Computed values

At the LAK with a full core hole on r²SCAN geometries level, an O atom (neighbours Ga at 1.82 Å (which has 4 O), Zn at 2.04 Å (4 O), In at 2.15 Å (5 O); 4.0 Å from the defect) at an O vacancy (charge 0; the missing O was bonded to 2 In and 1 Zn; nearest metals Zn at 1.6 Å, In at 1.9 Å, In at 1.9 Å, Ga at 3.3 Å and Zn at 3.6 Å) in a-InGaZnO₄ cooled at a rate of 3 × 10¹² K/s (1 eV broadening, energy scale calibrated to ZnO's measured peak) (remark: not checked against measurements; a learned potential made the glass) shows a height of the only peak in the O K-edge absorption cross-section of 0.93 Mb.

At the r²SCAN with half a core hole level, an O atom (neighbours Ga at 1.85 Å (which has 4 O), Ga at 1.87 Å (4 O), Zn at 1.90 Å (4 O)) in amorphous In-Ga-Zn oxide (In:Ga:Zn = 1:1:2) (defect-free, quenched sample 7, 1 eV broadening, energy scale calibrated to ZnO's measured peak) (remark: not checked against measurements; a learned potential made the glass) shows an O K-edge XAS peak cross-section (1st of 3 peaks) of 1.30 Mb, an O K-edge XANES peak height (absolute cross section, 2nd of 3 peaks) of 0.71 Mb and an O K-edge NEXAFS cross section at the 3rd of 3 maxima of 0.39 Mb.

At the r²SCAN with half a core hole level, an O atom (neighbours Zn at 1.94 Å (which has 3 O), Zn at 1.97 Å (3 O), Zn at 2.01 Å (4 O), Zn at 2.06 Å (4 O); 3.24 Å from the defect) at an O vacancy (charge 0; the missing O was bonded to 2 In and 2 Zn; nearest metals In at 1.3 Å, Zn at 2.1 Å, In at 2.4 Å, Zn at 3.1 Å and Zn at 3.1 Å) in amorphous phase of In-Ga-Zn-O with 2:1:3 cation stoichiometry (1 eV broadening, energy scale calibrated to ZnO's measured peak) (remark: not checked against measurements; a learned potential made the glass) shows an O K-edge XAS peak cross-section (1st of 4 peaks) of 1.14 Mb, an O K-edge XANES peak height (absolute cross section, 2nd of 4 peaks) of 1.08 Mb, an O K-edge NEXAFS cross section at the 3rd of 4 maxima of 0.80 Mb and an O K-edge NEXAFS peak height (absolute cross section, 4th of 4 peaks) of 0.66 Mb.

According to LAK with a full core hole on r²SCAN geometries, an O atom (neighbours Zn at 1.96 Å (which has 4 O), Zn at 1.97 Å (4 O), Zn at 2.02 Å (5 O), In at 2.14 Å (6 O)) in a-InZnO (In:Zn = 1:5) (defect-free, quenched sample 5, 1 eV broadening, energy scale calibrated to ZnO's measured peak) (remark: not checked against measurements; a learned potential made the glass) has an O K-edge XAS peak cross-section (1st of 3 peaks) of 0.94 Mb, an O K-edge XANES peak height (absolute cross section, 2nd of 3 peaks) of 0.96 Mb and an O K-edge NEXAFS cross section at the 3rd of 3 maxima of 0.42 Mb.